Simulation summary

formula, case, functional, remark, ¹⁷O quadrupolar coupling constant C_Q [MHz]
amorphous InGaZnO4, "O atom (bonded to 1 In, 1 Ga and 1 Zn; 3.53 Å from the defect) at interstitial H (charge -1; as H on metal; nearest metals Zn at 1.6 Å, Zn at 1.8 Å, In at 2.7 Å, In at 2.7 Å and Zn at 3.2 Å)", LAK on r²SCAN geometries, "such values missed their lab check; a learned potential made the glass; usually not the lowest form at this charge; includes a lasting rearrangement of the glass; the sign means little, as η is near 1", 3.69